compound  space group  system  method  remark  work function [eV]
BaAuAl₂Ge  I4mm  (100) surface plane, 6.6 Å film  r²SCAN+SOC  -  3.49
PtTe₅  P2/m  (100) surface plane, 5.1 Å film  HSE06  -  5.21
Ti₂NbCN₂  I4mm  (100) surface plane, 6.1 Å film  HSE06  -  3.36
Ba₃Ga₂Si₄  C2/m  (001) surface plane, 8.8 Å film  LDA  -  3.18
Zr₄In₂N  I4₁/amd  (110) surface plane, 7.8 Å film  HSE06  -  3.49
Mg₃Y₃Au₂Ga  P6̄2m  (101̄0) surface plane, 6.6 Å film  r²SCAN+SOC  -  3.16
WMo₂Al₈  C2/m  (100) surface plane, 4.5 Å film  GGA-PBEsol  -  4.08
TaTe₅  Cmcm  sheet, 2 layers  HSE06+D3(BJ)  doubtful  4.13
Co₂PtNi₂  -  (10-11) film, about 9 Å thick (on the ordered crystal's own axes)  LDA  -  5.19
WReS₄  Pmmn  sheet, 1 layer  vdW-DF3-opt2  -  4.66
SrPd2Al  P63/mmc  (10-10) surface, 11.3 Å film  GGA-PBEsol  -  3.42
TaNb2Ge2  P4/mbm  (100) surface, 10.2 Å film  MS0  -  4.24
Bi₂Sb₂S₃Te₃  -  Zr_Bi defect in a sheet, 1 in 4  HSE06  doubtful  4.29
CaLaCo₄P₄  P4/mmm  (101) surface plane, 3.5 Å film  HSEsol  doubtful  4.66
Nb₄V₂Mo₃  P3̄m1  (101̄0) surface plane, 15.5 Å film  r²SCAN+D3(BJ)-ATM+SOC  -  3.89
Pt2GeSi  Pmma  (100) surface, 9.8 Å film  r²SCAN+rVV10  -  4.91
ScZrIrAg  F4̄3m  (110) surface plane, 9.3 Å film  GGA-PBEsol  -  3.89
CuGa₂Te₄  I4̄2m  (101) surface plane, 10.3 Å film  GGA-PBEsol  -  5.05
Cu₃Si (tricopper silicide)  P6₃/mmc  (0001) surface plane, 4.1 Å film  r²SCAN  -  4.69
Ti₃Ta  Imm2  (100) surface plane, 4.2 Å film  HSE06  -  3.46
CaZn₂AlSi  I4̄m2  (100) surface plane, 8.0 Å film  GGA-PBEsol  -  4.03
ScCoTiSi₂  C2/m  (010) surface plane, 7.7 Å film  GAM  -  4.07
SrMgHfPt2  I-4m2  (100) surface, 8.7 Å film  LDA  -  3.60
HfNbAg  P4/nmm  (100) surface, 8.5 Å film  GGA-PBEsol  -  3.76
SrRh₂Zn₂  I4/mmm  (100) surface plane, 10.6 Å film  HSE06  -  3.87
IrRh₃  Pm3̄m  (111) surface plane, 10.9 Å film  mBEEF  -  5.28
MnSnSe₄  P2/m  sheet, 2 layers  rVV10  -  5.69
Ni3Sn2Sb  Cmcm  (110) surface, 11.8 Å film  r²SCAN  -  4.61
ScHfTe4  P2/m  sheet, 2 layers  LDA  -  5.55
In₂Ga₄Te₅Se  -  I_Te defect (site 3 of 5) in a sheet, 1 in 15  r²SCAN  doubtful  3.60
HfTa₂MoC₄  C2/m  (010) surface plane, 6.3 Å film  HSE06  -  3.99
TaNiGa  -  (110) film, about 12 Å thick  GGA-PBEsol  -  4.41